A neutral palladium-on-platinum antisite defect in Pd3Pt3Rh (R-3, no. 148) (supercell size: 28 atoms) was studied in DFT-PBEsol, where its DOS within ~0.4 eV of E_F equals 1.606 states/eV per atom.
La2NiO6Ti (P21/c, no. 14) was studied in MACE-MPA-0+D3(BJ) (machine-learned potential), where its bulk modulus B equals 174 GPa.
A freestanding sheet of Cl2Ti (R3m, no. 160) (4 layers thick) was studied in HSE06+D3(BJ), where its calculated E_g (direct) equals 1.480 eV and its hole eff. mass (directional harmonic avg.) equals 0.454 mₑ.
A neutral iron-on-titanium antisite defect (13-fold site) in AlFe2Ti3 (P4/mmm, no. 123) (supercell size: 24 atoms, reference: pure elements) was studied in MACE-MPA-0 (machine-learned potential), where its energy of formation equals 0.69 eV.
The (001) surface of NiAu2Zn2 (C2/m) (10.6 Å film) was studied in DFT (r2SCAN), where its ⟨d_NN⟩ equals 2.531 Å, its extent of the slab's atomic coordinates along the surface normal equals 8.688 Å and its shortest interatomic distance equals 2.463 Å.
Phosphorus-site antimony (3-fold site) in Ca3Cu2P4Zn2 (P-3m1, no. 164) (site fraction 1/12) was studied in hybrid DFT (HSE06), where its calculated largest eigenvalue gap in the neighborhood of the Fermi level equals 0.611 eV and its calculated occupied-unoccupied gap equals 0.611 eV.
Within PET-MAD-S 1.6 (machine-learned potential), a neutral carbon interstitial in O5Sr2Ti2 (P4/mmm, no. 123) (supercell size: 36 atoms, reference: pure elements) is found to have an energy of formation of 0.57 eV.
Within hybrid DFT (HSE06), silicon-site rhenium in CdI2-type S2Si (P-3m1, no. 164) (site fraction 1/24) is found to have a calculated largest eigenvalue gap in the neighborhood of the Fermi level of 1.433 eV, a calculated occupied-unoccupied gap of 1.433 eV, a net spin magnetization integrated over the cell of 3 μB and a maximum atom-resolved spin moment of 1.862 μB.
Mg5Pd6Sn (P2/m, no. 10) was studied in DFT-PBEsol, where its E_f equals -0.70 eV atom⁻¹.
A neutral zirconium-on-copper antisite defect in CuMgZr4 (P4/mmm, no. 123) (supercell size: 24 atoms, reference: pure elements) was studied in DFT (LDA) (remark: doubtful: it includes the strain energy of another functional's geometry), where its energy of formation equals 1.21 eV.
The (100) facet of Ta5Ti2 (I4/mmm, no. 139) (d_slab = 6.5 Å) was studied in DFT-PBEsol (remark: doubtful: the cells may differ in a second way, such as a distortion that only some of them made, so their differences needn't come from the stated change), where its surface energy per unit area equals 2.57 J/m^2.
The (100) facet of Ge2LaPtRh (P4/nmm, no. 129) (d_slab = 4.3 Å) was studied in DFT (r2SCAN), where its ⟨d_NN⟩ equals 2.538 Å, its extent of the slab's atomic coordinates along the surface normal equals 2.668 Å and its shortest interatomic distance equals 2.429 Å.
Within DFT-PBEsol, GeMn3Nb2 (P63/mmc, no. 194) is found to have a bulk modulus B of 230 GPa.
A sheet of SnMoS3Se (C2/m) (1 layer) was studied in DFT (LDA), where its DOS within ~0.2 eV of E_F equals 0.375 states/eV per atom.
Within HSE06+D3(BJ), a neutral vacant molybdenum site (site 2 of 3) in Mo3Re2S10 (Cm, no. 8) (supercell size: 30 atoms) (remark: doubtful: the average over energy may be far from the value at the Fermi level itself, and can even change the other way) is found to have a DOS within ~0.4 eV of E_F of 0.128 states/eV per atom.
Within DFT-PBEsol, a neutral vacant arsenic site in AsCsCu (C2/m, no. 12) (supercell size: 36 atoms, reference: pure elements) is found to have an energy of formation of 1.55 eV.
The (001) facet of BiCaClO2 (P21/m, no. 11) (d_slab = 14.9 Å) was studied in hybrid DFT (HSE06), where its surface energy per unit area equals 0.64 J/m^2.
Silicon-site silver in N2Si (Pa-3, no. 205) (site fraction 1/16) was studied in vdW-DF-cx (remark: doubtful: it includes the strain energy of another functional's geometry), where its substitutional energy equals 7.94 eV.
Within vdW-DF2, the (10-10) surface of KFeMo2O8 (P-3m1) (9.8 Å film) (remark: doubtful) is found to have an electron affinity χ of 5.18 eV.
A neutral Zr-on-Ta antisite in ZrTaIr6 (P4/mmm) (32-atom cell) was studied in hybrid DFT (HSE06), where its DOS within ~0.4 eV of E_F equals 0.382 states/eV per atom.
Within MACE-MPA-0 (machine-learned potential), the (110) facet of MgPd2Sc3 (P4/mmm, no. 123) (d_slab = 7.1 Å) is found to have a surface energy per unit area of 1.04 J/m^2.
Within SOGGA, platinum-site zirconium in Pt3V (Pm-3m, no. 221) (site fraction 1/24) (remark: doubtful: it includes the strain energy of another functional's geometry) is found to have a substitutional energy of -0.52 eV.
A neutral vacant oxygen site (site 4 of 4) in Ba2O9V5 (P4/mmm, no. 123) (supercell size: 32 atoms, reference: pure elements) was studied in r2SCAN+rVV10 (remark: doubtful), where its energy of formation equals 5.56 eV.
The (100) facet of HgTe3Zn2 (I-4m2, no. 119) (d_slab = 8.8 Å) was studied in HSE12, where its calculated E_g (direct) equals 2.197 eV.